Simulation summary

1. Hf2VAuN [P4/mmm]: r2SCAN with spin–orbit coupling orbital moments (spins along c, V) -0.039 μB, orbital moments (spins along a, V) -0.040 μB
2. La2Cu4Sn3Ge [P-4m2]: r2SCAN states at Fermi level with spin-orbit coupling 0.35 per eV per atom